{"compound": "triclinic In6Ga2NAs7", "space_group": "No. 1", "method": "DFT (PBEsol)", "Ga8NAs7–In8NAs7 mixing energy (R3 endmembers as reference) [meV atom⁻¹]": 22.96}